According to DFT-PBEsol, Al2C3Ti5 MAX phase has a density of states within about 0.2 eV of the Fermi level of 0.314 states/eV per atom.